{"formula": "LiHg₂InSe₂S₂", "sg": "C2", "case": "periodic 1/1 multilayer", "xc": "rSCAN", "formation enthalpy [eV per atom]": -0.65}
{"formula": "Co₂NiCuAl₂In₂", "sg": "Pmm2", "case": "periodic 1/1 multilayer", "xc": "PBEsol", "formation enthalpy [eV per atom]": -0.16}
{"formula": "In₂BPBi₂", "sg": "I4̄m2", "xc": "PET-OMAD-S (machine-learned potential)", "formation enthalpy [eV per atom]": 0.32}
{"formula": "TaCo2", "sg": "Fd-3m", "xc": "MS-B86bl", "remark": "doubtful: it includes the strain energy of another functional's geometry", "formation enthalpy [eV per atom]": -0.20}
{"formula": "barium copper gold arsenide Ba₄CuAuAs₂", "sg": "P4/mmm", "case": "periodic 1/1 multilayer", "xc": "r²SCAN", "formation enthalpy [eV per atom]": -0.93}
{"formula": "galena (PbS)", "sg": "Fm3̄m", "xc": "r²SCAN", "formation enthalpy [eV per atom]": -0.68, "observed": "formation enthalpy = -100.4 kJ/mol (298 K)"}
{"formula": "InCu intermetallic", "sg": "P6₃/mmc", "xc": "HSE06", "formation enthalpy [eV per atom]": 0.02}
{"formula": "Zr₂PdPtCu₂In₂", "sg": "P4̄m2", "case": "periodic 1/1 multilayer", "xc": "r²SCAN", "formation enthalpy [eV per atom]": -0.57}
{"formula": "Nb2AlGa", "sg": "P2/c", "case": "2 + 2 superlattice", "xc": "r²SCAN", "formation enthalpy [eV per atom]": -0.35}
{"formula": "ordered Ti₀.₇₅Hf₀.₂₅", "sg": "P6₃/mmc", "xc": "PBEsol", "formation enthalpy [eV per atom]": 0.02}
{"formula": "aluminum sulfide AlS", "sg": "I4/mmm", "xc": "AM05", "remark": "doubtful: it includes the strain energy of another functional's geometry", "formation enthalpy [eV per atom]": -0.66}
{"formula": "indium boride InB₂", "sg": "P6/mmm", "xc": "PBEsol+SOC", "formation enthalpy [eV per atom]": 0.52}